With HSE06, we obtain for Ga2In2PSb3 [P3m1, no. 156] a cell volume per atom of 29.7 Å³/atom.

Calculations on SnSiGe2 [P3m1, no. 156] with PBEsol yield a cell volume per atom of 24.8 Å³/atom.